Simulation summary

rVV10 predicts that a nanosheet of orthorhombic MgTeMoO6 [P2_12_12, No. 18] (thickness 1 layer) has a mean electron effective mass of 1.12 electron masses.
WC gives the (101) surface of Ta4PtNi [P4/mcc] (7.8 Å film) a work function of 4.0 eV.
AM05 predicts that trigonal Ba3ScPb2O9 [P-3m1, No. 164] has a density of states within about 0.4 eV of the Fermi level of 0.681 states/eV per atom.
BEEF-vdW predicts that BaPt3 [C2/m] has a density of states within about 0.4 eV of the Fermi level of 0.577 states/eV per atom.
vdW-DF3-opt1 gives tetragonal Nb4Pt5 [I4/mmm, No. 139] a density of states within about 0.4 eV of the Fermi level of 0.947 states/eV per atom.
DFT-LDA predicts that In incorporated on the Sn sublattice in orthorhombic SnSi4 [Imm2, No. 44] (site fraction 1/10) (remark: doubtful: it includes the strain energy of another functional's geometry) has a substitution energy of 0.6 eV.
GGA-PBEsol gives a (0 0 1)-oriented orthorhombic dihafnium nitride surface [Pnnm, No. 58] (t_film = 6.4 Å) a density of states within about 0.2 eV of the Fermi level of 0.844 states/eV per atom.
r²SCAN gives orthorhombic Ca3Mn2CoRu3P6 [F222, No. 22] (remark: doubtful: it includes the strain energy of another functional's geometry) an energy of mixing from CaMnRuP2 and CaCoRuP2 in the I-4m2 structure of 11.46 meV/atom.
TASK gives a (0 1 0)-oriented orthorhombic Mg3S2Se surface [Immm, No. 71] (t_film = 13.2 Å) an ionization potential of 5.2 eV.
r²SCAN gives a neutral O vacancy (site 3 of 8) in Na2Te3Mo3O16 [C2] (24-atom cell) a net spin moment of the cell of 2 μB.
HSE12s gives a (0001)-oriented rhombohedral Ti3W4 surface [R-3m, No. 166] (t_film = 19.0 Å) a work function of 4.4 eV.
GGA-PBEsol predicts that a neutral In vacancy in orthorhombic In2GaAl3Sb6 [Pmm2, No. 25] (48-atom supercell, elemental reference states) (remark: doubtful) has a formation energy of 2.0 eV.
PET-MAD-S 1.6 (machine-learned potential) predicts that monoclinic BiAs3Se6 [P2_1/m, No. 11] (remark: without LO-TO splitting) has a highest zone-center phonon frequency of 255 cm⁻¹.
r²SCAN predicts that Br substituting for Se (3-fold site) in AgSe3I [Pmna] (1 in 24) has a substitution energy of 0.7 eV.
HSE predicts that rock-salt zinc sulphide [Fm-3m, No. 225] has a calculated band gap of 0.7 eV. When ZnS (phase not stated) is measured, the band gap is 3.7 eV (0 K).
GGA-PBEsol predicts that a (11-20) film of Ta4SnC2P (about 8 Å thick (on the ordered crystal's own axes), with Si for the outermost Sn) has a calculated band gap of 0.0 eV.